First-principles data

| crystal | symmetry | theory | V/N [Å3/atom] |
|---|---|---|---|
| InMo2S4 | R-3m | r2SCAN | 19.8 |
| Pd3Te4 | Pm-3m | PBEsol | 23.1 |
| BaLa7Bi8 | Fm-3m | r2SCAN+rVV10 | 37.3 |
| Ba3LuSb2O9 | Immm | PBE0 | 14.8 |
| RbAc2CuSeS3 | Cmcm | PBEsol | 28.6 |
| Tl2I3Br | P21/m | r2SCAN+rVV10 | 37.8 |
| SmHg2 | P6/mmm | r2SCAN | 24.6 |
| LiY2Ga3 | P3m1 | r2SCAN | 20.6 |